compound, case, method, remark, KIE (kH/kD) of the forward reaction at 125 °C, KIE (kH/kD) of the forward reaction at 400 °C, "ratio of reverse rate constants for H and D, kr(H)/kr(D), at 125 °C", "ratio of reverse rate constants for H and D, kr(H)/kr(D), at 400 °C"
Si dangling bond back-bonded to three C atoms near the interface of SiO2 on the polar faces of 4H-SiC (model 3), "0.6 Å into the 4H-SiC from interface 1, the Si face, (0001), of 4H-SiC against SiO2, total charge 0, reaction: Si• + NH3 → Si-NH2 + H", r2SCAN + harmonic transition-state theory, "one path at one site in one model; the bonds that change differ from those named; the released atom ends up bonded, not free; only H's modes are counted; no tunnelling; not checked against measurements", 5.6, 2.8, 2.5, 1.8